Simulation summary

We ran r2SCAN on DyFe4Si2 (space group Pnnm) (no spin) and found that its density is 8.14 g/cc and its Fermi-level density of states is 1.433 per eV per atom. We ran r²SCAN+U on the strontium chromium osmium oxide Sr2CrOsO6 (space group P4/mcc) and found that its density is 7.15 g/cc and its E_compound − E_competing phases is 29 meV/atom. When the Nb-Pd-Sn compound Nb2PdSn2 (space group Pnma) is calculated with r2SCAN, the density is 8.87 g/cc, the E_compound − E_competing phases is 110 meV/atom, the cohesion energy is 4.91 eV per atom and the Fermi-level density of states is 0.53 per eV per atom. When Ni3Ga2As (space group Pnma) is calculated with r2SCAN, the density is 8.12 g/cc, the cohesion energy is 4.08 eV per atom and the Fermi-level density of states is 0.309 per eV per atom. We ran r2SCAN on SiTe2 (space group Ibam) and found that its density is 4.17 g/cc, its E_compound − E_competing phases is 24 meV/atom and its cohesion energy is 3.15 eV per atom. As measured, SiTe2 (phase not stated) has a density of 4.39 g/cm³. When the zinc beryllium telluride ZnBe2Te3 (space group C2) is calculated with r²SCAN+rVV10, the density is 5.34 g/cc, the E_compound − E_competing phases is 8 meV/atom and the cohesion energy is 3.31 eV per atom. When MgSeO3 (space group P-1) is calculated with r²SCAN+rVV10, the density is 4.27 g/cc and the cohesion energy is 4.39 eV per atom. When the indium gallium sulfide InGaS (space group P2_1/c) is calculated with r²SCAN+rVV10, the density is 5.12 g/cc, the E_compound − E_competing phases is 13 meV/atom, the cohesion energy is 3.42 eV per atom and the Fermi-level density of states is 0.12 per eV per atom. We ran r²SCAN+rVV10 on AlCrO4F (space group P63/mmc) and found that its density is 2.93 g/cc, its E_compound − E_competing phases is 17 meV/atom and its cohesion energy is 5.33 eV per atom. We ran r2SCAN on the magnesium aluminum oxide MgAl2O4 (space group I-42d) and found that its density is 3.06 g/cc, its E_compound − E_competing phases is 89 meV/atom and its cohesion energy is 6.06 eV per atom. In the lab, MgAl2O4 (Fd-3m) shows a density of 3.58 g/cm³ (293 K) and a cohesive energy of 6.101 eV per atom. When the barium nickel arsenide Ba3Ni3As4 (space group C2) is calculated with r2SCAN, the density is 5.76 g/cc, the E_compound − E_competing phases is 59 meV/atom, the cohesion energy is 4.01 eV per atom and the Fermi-level density of states is 0.43 per eV per atom. We ran r2SCAN on the zinc indium oxide Zn2InO4 (space group C2/m) and found that its density is 5.95 g/cc, its E_compound − E_competing phases is 93 meV/atom and its cohesion energy is 3.89 eV per atom. When the gallium boride Ga2B (space group P2/m) is calculated with r2SCAN, the density is 5.28 g/cc, the E_compound − E_competing phases is 72 meV/atom, the cohesion energy is 3.88 eV per atom and the Fermi-level density of states is 0.11 per eV per atom. We ran r2SCAN on the bismuth vanadium oxide BiVO4 (space group Cmc2_1) and found that its density is 7.10 g/cc, its E_compound − E_competing phases is 102 meV/atom and its cohesion energy is 5.07 eV per atom. When BiVO4 (pucherite, Pbcn) is measured, the density is 6.63 g/cm³ (calculated from unit cell, X-ray). When CuCoCr2Te6 (space group P3m1) is calculated with r²SCAN+rVV10, the density is 6.76 g/cc, the E_compound − E_competing phases is 62 meV/atom, the cohesion energy is 3.43 eV per atom and the Fermi-level density of states is 0.40 per eV per atom. When the niobium cobalt arsenide NbCo2As3 (space group Pnma) is calculated with r²SCAN+rVV10, the density is 8.19 g/cc, the E_compound − E_competing phases is 157 meV/atom, the cohesion energy is 4.59 eV per atom and the Fermi-level density of states is 0.54 per eV per atom. We ran r²SCAN+rVV10 on GaSn2O3(BO3) (space group P-1) and found that its density is 5.92 g/cc and its cohesion energy is 5.37 eV per atom. When the scandium vanadium antimonide Sc2V3Sb4 (space group I4/mmm) is calculated with r²SCAN+rVV10, the density is 6.55 g/cc, the E_compound − E_competing phases is 343 meV/atom, the cohesion energy is 4.14 eV per atom and the Fermi-level density of states is 0.48 per eV per atom. We ran r²SCAN+U+rVV10 on the bismuth nickel titanium oxide BiNi2TiO6 (space group R3) and found that its density is 7.05 g/cc and its E_compound − E_competing phases is 90 meV/atom. We ran r²SCAN+rVV10 on Cu2SnPS4F (space group P2_1) (without spin polarization) and found that its density is 4.21 g/cc and its cohesion energy is 3.86 eV per atom. When the copper niobium oxide CuNbO4 (space group C2/m) is calculated with r2SCAN, the density is 5.17 g/cc, the cohesion energy is 5.31 eV per atom and the Fermi-level density of states is 0.09 per eV per atom. We ran r2SCAN on the Sc-W-Mn compound Sc2WMn6 (space group I4_1/amd) and found that its density is 7.24 g/cc, its E_compound − E_competing phases is 123 meV/atom, its cohesion energy is 3.91 eV per atom and its Fermi-level density of states is 0.90 per eV per atom. When Li3MnAl3O7 (space group R-3m) is calculated with r²SCAN+U, the density is 3.73 g/cc and the E_compound − E_competing phases is 50 meV/atom. When monoclinic GaTe is calculated with r2SCAN, the density is 5.10 g/cc, the E_compound − E_competing phases is -95 meV/atom and the cohesion energy is 3.00 eV per atom. In experiments on it, the density is 5.44 g/cm³ (monoclinic).